First-principles data

According to GGA-PBEsol, cubic tritin tetranitride (Sn₃N₄) (#220) (remark: without LO-TO splitting) has an ω_max(Γ) of 698 cm-1.